First-principles data

We ran transition-state theory on rev-vdW-DF2//r²SCAN+rVV10 on the reaction O-H* + AlH3(NMe3) → O-AlH2(NMe3)* + H2 (AlH3(NMe3) = trihydrido(trimethylamine)aluminium) on model SiOCH: methylated a-SiO2, 2.8 Si-CH3 nm⁻², 1.4 OH nm⁻² (1.45 nm² cell, gas at 10 Pa) (remark: this method missed its lab check on sticking probabilities; one patch of a glass that a learned potential made; the slab may have a lower form) and found that its log10 of net reaction events per site per second at 150 °C, disregarding competing reactions is 2.1, its log10 of net reaction events per site per second at 250 °C, disregarding competing reactions is 1.6, its log10 of net reaction events per site per second at 350 °C, disregarding competing reactions is 1.2 and its log10 of net reaction events per site per second at 450 °C, disregarding competing reactions is 1.0.